DFT results

Crystal; Case; Method; Remark; Result
Ti-site-substituted CaTiO3 in the perovskite structure (6 Sn per 8 f.u.); one special quasirandom structure, stress-free, space group P21, pseudo-cubic axes ordered a ≤ b ≤ c; LDA; the same calculation in r2SCAN+rVV10 missed its lab check; "frequency of the soft mode polarized along a 118 1/cm; frequency of the b-polarised soft phonon 203 1/cm; wavenumber of the soft transverse optical phonon polarised along c 209 1/cm; soft-mode fraction of the ionic dielectric tensor component ε_ion,aa 0.24; soft-mode fraction of the ionic dielectric constant along b 0.12; ratio of the soft-mode dielectric strength to the ionic permittivity along c 0.16"
free-standing (-111) slab of monoclinic (P21/c) Hf0.5Zr0.5O2 with 5 cation layers; alternating Hf and Zr planes, 5 H2O adsorbed per 44 Å² cell on each surface; LDA on r²SCAN+rVV10 geometries; not checked against measurements; formation energy relative to monoclinic P21/c bulk and gas-phase H2O at 0 K -344.0 meV per cation
*CH3C(CH3)OH → *CH3C(CH2)OH + *H over Ru(0001); -; RPBE//rev-vdW-DF2; -; energy barrier for the surface reaction from the adsorbed initial state 0.55 eV
AlCpI2 adsorbed on Al/Sc-terminated Al3Sc(111); -; r²SCAN+rVV10//rev-vdW-DF2; the same calculation in rev-vdW-DF2 missed its lab check; "Ead (negative = bound) -2.38 eV; formation energy taking Al(s), CH4(g), HI(g) and H2(g) as the reference states 2.07 eV"
one chlorine atom introduced into the amorphous Ti37Al27C36 structure; single-cell value, strongest binding site, Ti neighbor distances 2.45/2.48/2.57 Å, w/o ZPE; RPBE on rescaled r²SCAN geometries; "not checked against measurements; a site's energy may be too low, if the glass itself settled; a most stable site has a host atom moved to another place, and a lower one may have been missed; a learned potential made the glass"; incorporation energy per atom at the most stable site (Cl2 gas reference) -0.03 eV
amorphous Al2O3 surface bearing 7.2 OH groups per nm²; "bis(tert-butylimido)bis(dimethylamido)molybdenum adsorbed on a full inhibitor layer of butylphosphonic acid (bound by BuPO3H2 + OH* → PC4H10O3* + H2O; 5.4 per nm²), 1.11 nm² periodic slab model"; r²SCAN+rVV10; "crowded by its periodic images; one patch of a glass that a learned potential made; the reference layer relaxed to a lower form; the slab has a lower form"; "closest Mo···H contact, Mo of the molecule to H of an inhibitor 3.20 Å; h(Mo) of the precursor above the uppermost heavy atom of the unperturbed layer 1.8 Å; net molecular charge in the adsorbed state (Bader partitioning) 0.02 e"
hydroxylated monoclinic HfO2(-111) with 2.3 terminal and 2.3 bridging OH/nm²; reaction O-H* + GaEt3 → O-GaEt2* + C2H6 (first ligand exchange), 1.31 nm² simulation cell; rev-vdW-DF2//r²SCAN+rVV10; "r2SCAN+rVV10 missed its lab check on barriers; a higher saddle may lie on the way; includes a rearrangement after desorption; other bonds change too"; overall reaction barrier, maximum energy rise from any state to a subsequent state, including product desorption 0.69 eV
the gas-phase ion-pair formation e⁻ + MnBr(CO)4 → MnBr(CO)3⁻ + CO⁺ + e⁻; -; ωB97M-V//ωB97X-D3(BJ); "not checked against measurements; the double hybrid and the other functionals disagree"; thermodynamic threshold (T = 0 K) 13.21 eV
amorphous In-Ga-Zn oxide (In:Ga:Zn = 1:3:6); "O atom (neighbours Ga at 1.90 Å (which has 3 O), Ga at 1.90 Å (4 O), Zn at 2.01 Å (4 O); 2.37 Å from the defect) at an O vacancy (charge 0; the missing O was bonded to 1 Ga and 3 Zn; nearest metals Zn at 2.1 Å, Zn at 2.1 Å, Zn at 2.5 Å, Ga at 2.6 Å and Ga at 3.1 Å)"; LAK on r²SCAN geometries; "such values missed their lab check; a learned potential made the glass"; "C_Q(¹⁷O) 4.79 MHz; EFG tensor asymmetry 0.49"
an extra Na atom in hydrogenated amorphous carbon (a-C:H) with 36% H; charge 0, mean over cells' lowest sites; DD-PBE0 on r²SCAN geometries; "not checked against measurements; the glass is a bond-switching model"; solution energy relative to an isolated Na atom -0.28 eV
In-Ga-Zn oxide (amorphous, 3:1:2 metal atomic ratio); "O atom (bonded to 3 In; to 3 In and 1 Ga without the defect; 2.76 Å from the defect) at interstitial H (charge +1; as a hydroxyl; nearest metals In at 2.6 Å, In at 2.6 Å, In at 2.7 Å, Ga at 2.8 Å and Ga at 2.9 Å)"; HSE06 on r²SCAN geometries; "such values missed their lab check; a learned potential made the glass"; C_Q(¹⁷O) 3.77 MHz
α-cristobalite SiO2(101) with a single-silanol density of 4.9 nm⁻²; "band of the antisymmetric C-H stretch of CH3 bonded to N (the 3rd highest in wavenumber of 3 such; 2 modes per cell) at the reacting site after the step O-H* + Mo(NtBu)2(NMe2)2 → O-Mo(NtBu)2(NMe2)* + HNMe2, slab model with a cell area of 1.6 nm²"; GGA-PBEsol; "not checked against measurements; the product may have lower forms"; integrated IR absorption intensity per cell, polarised along the surface normal 17 km/mol
c-Si; As interstitial defect, charge state +1; GGA-PBEsol; from a small supercell, whose images affect the defect strongly; "nearest-neighbor As–Si distance 2.38 Å; bond-stretching force constant k between As and its nearest Si neighbor 7.0 eV/Å²; distance from As to each of its 2nd to 4th closest Si neighbours 2.49 Å; radial force constant kr between As and each of the 2nd to 4th closest neighbouring Si atoms 4.3 eV/Å²; d(As–Si) for the 5th nearest Si atom 2.91 Å; bond-stretching force constant k between As and its 5th closest Si atom 1.1 eV/Å²"
surface-fluorinated bixbyite In2O3(111) (3.4 F_br/nm²); "surface O atom (bonded to 4 In; 2.2 Å below the surface's top heavy atom; one of 3 alike)"; r²SCAN on r²SCAN+rVV10 geometries; -; "ground-state partial charge on O from Bader analysis -1.27 e; final-state Bader charge of O, including the core-hole charge -0.81 e"
Al2O3/Al0.25Ga0.75N(0001); "O atom (bonded to 3 Al at 1.74 to 1.97 Å; 1.1 Å from the defect's centre; 4.7 Å into the amorphous Al2O3 from the interface at the N face (000-1) of Al0.25Ga0.75N) at an O vacancy (charge +2; 3.9 Å into the amorphous Al2O3 from the interface at the N face (000-1) of Al0.25Ga0.75N) in a stack"; r²SCAN ΔSCF on HSE06 geometries; "atoms' shifts narrowly missed their lab check; one small model of the interface; the glass has partly ordered; includes a wider rearrangement of the stack; atoms move off their sites"; O 1s BE shift vs. the same atom without the defect 1.26 eV
N-decorated O vacancy near the interface of amorphous HfO2 on amorphous InGa3Zn2O8; 2.5 Å deep in a-InGa3Zn2O8, measured from interface 1; HISS; "one site in one model; includes a wider rearrangement of the stack; a lower structure may be missing; its depth differs with its charge; not checked against measurements"; "binding energy with respect to atomic N (positive = exothermic binding) at EF = EV of amorphous InGa3Zn2O8 8.43 eV; nitrogen binding energy (positive when bound, relative to the free atom) for a midgap Fermi level in amorphous InGa3Zn2O8 4.62 eV"